DFT results

formula, case, method, remark, ΔE_rxn (species adsorbed separately) [eV]
reaction Al(CH3CH(CH2)CH3)(iPr-amd)* → Al(iPr-amd)* + CH3CH(CH2)CH3* on Al-terminated NiAl(100), "iPr-amd: N,N'-diisopropylacetamidinate", rev-vdW-DF2, this method puts whole depositions too far uphill, -0.09
CH3OH* → CH3O* + H* on Rh(111) at a MeCp precoverage of 1.9 nm⁻², 1.57 nm² cell, r2SCAN+rVV10//rev-vdW-DF2, not checked against measurements; the slab's lower magnetic state isn't used, -0.31
the reaction Ir(MeCp)(cod)* → Ir(cyclo[CH2CH2CHCHCH2CHCHCH])(MeCp)* + H* on Ir(100), "cod: 1,5-cyclooctadiene", optB88-vdW//rev-vdW-DF2, "this method puts whole depositions too far uphill; an adsorbate's ring lies on the surface, and has nearly left its metal; close to its periodic image, so may depend on the cell's size", -3.14
N2O* decomposition to NO* and N* on the (0001) face of ruthenium carrying 2.5 acetylacetonate groups per square nanometer, "1.59 nm² cell, acac: acetylacetonate", r2SCAN+rVV10//rev-vdW-DF2, not checked against measurements, -1.64